When a surface Co atom (bonded to H and 9 Co; level with the adsorbate-free surface's top heavy atom; one of 4 alike) beside reacted H2Se (split into Se (on Co) and 2 × H (on Co)) on bare Co(0001) (coverage 1.19 per nm²) is calculated with PBEsol ΔSCF on r2SCAN+rVV10 geometries (remark: its lab check passed, but had no case like this; other products may be lower; about the mean of a spin-split line), the Co 2p3/2 core-level shift with respect to the substrate line is -0.15 eV.

When a Co atom (in C10H9Co2O4; bonded to 3 C and Co, and to 2 Ir of the surface; one of 2 alike) of reacted dicobalt hexacarbonyl tert-butylacetylene (split into C10H9Co2O4 (on Ir), 2 × CO (on Ir) and H (on Ir)) on bare Ir(111) slab (coverage 0.63 per nm²) is calculated with RPBE ΔSCF on r2SCAN+rVV10 geometries (remark: not checked against measurements; other products may be lower; less sure for a transition metal in a compound), the core-level Co 2p3/2 binding-energy shift (relative to Co bonded to 5 C and Co in gaseous CCTBA, after adding the adsorbate-free surface's work function) is -2.67 eV.

When a Co atom (bonded to 3 C, and to 2 Si and 2 Ni of the surface) of intact adsorbed CoCp(CO)2 on bare NiSi (010) substrate (Pnma axes, b < a, c) (coverage 0.89 per nm²) is calculated with r2SCAN ΔSCF on r2SCAN+rVV10 geometries (remark: not checked against measurements; the thin slab distorts; the surface is metastable, as it has a lower form; partly dissociated, with a bond stretched by over 18%; less sure for a transition metal in a compound), the core-level Co 2p3/2 binding-energy shift (relative to Co bonded to 7 C in gaseous CoCp(CO)2, after adding the adsorbate-free surface's work function) is -2.76 eV, the initial-state part of the Co 2p3/2 shift (relative to Co bonded to 7 C in gaseous CoCp(CO)2, after adding the adsorbate-free surface's work function) is 0.16 eV and the final-state (screening) part of the Co 2p3/2 shift (relative to Co bonded to 7 C in gaseous CoCp(CO)2, after adding the adsorbate-free surface's work function) is -2.92 eV.

We ran r2SCAN ΔSCF on r2SCAN+rVV10 geometries on a Co atom (bonded to 3 C and H, and to N of the surface) of intact adsorbed CoCp(CO)2 on bare TiN(100) (coverage 0.86 per nm²) (remark: not checked against measurements; partly dissociated, with a bond stretched by over 18%; less sure for a transition metal in a compound) and found that its core-level Co 2p3/2 binding-energy shift (relative to Co bonded to 7 C in gaseous CoCp(CO)2, after adding the adsorbate-free surface's work function) is -4.51 eV, its initial-state part of the Co 2p3/2 shift (relative to Co bonded to 7 C in gaseous CoCp(CO)2, after adding the adsorbate-free surface's work function) is -1.59 eV and its final-state (screening) part of the Co 2p3/2 shift (relative to Co bonded to 7 C in gaseous CoCp(CO)2, after adding the adsorbate-free surface's work function) is -2.92 eV.